Simulation summary

Compound & Space group & Case & Theory & Remark & γ$_{surf}$ [J/m^2] & experiment \\
\hline
Fe & Fm-3m & (001) surface, 6.8 Å film & PBE & doubtful: it includes the strain energy of another functional's geometry & 1.9 & Fe (Im-3m): mean surface energy = 2.17 J/m² \\
Hg$_{2}$Cd$_{3}$SeTe$_{4}$ & I$\bar{4}$m2, #119 & (100) surface, t$_{film}$ = 9.3 Å & r2SCAN & doubtful: it includes the strain energy of another functional's geometry & 0.2 & - \\
rutile-type SiO$_{2}$ & - & (001) surface, t$_{film}$ = 4.0 Å & PW91 & doubtful: it includes the strain energy of another functional's geometry & 2.8 & SiO2 (phase not stated): mean surface energy = 0.287 J/m² \\
Ta$_{2}$O$_{5}$ & Cmmm, #65 & (010) surface, t$_{film}$ = 6.5 Å & LDA & - & 0.9 & - \\
AlAgSSe & Cc, #9 & (010) surface, t$_{film}$ = 12.2 Å & PBEsol & - & 0.4 & - \\
CaCN$_{2}$ & R$\bar{3}$m, #166 & (11$\bar{2}$0) surface, t$_{film}$ = 3.7 Å & SevenNet-0 (machine-learned potential) & - & 0.5 & - \\
AgCuIn4 & I422 & (100) surface, 10.3 Å film & r2SCAN & doubtful: it includes the strain energy of another functional's geometry & 0.6 & - \\
GaNi$_{2}$As & Pmc2$_{1}$, #26 & (010) surface, t$_{film}$ = 17.0 Å & PBEsol & - & 1.6 & - \\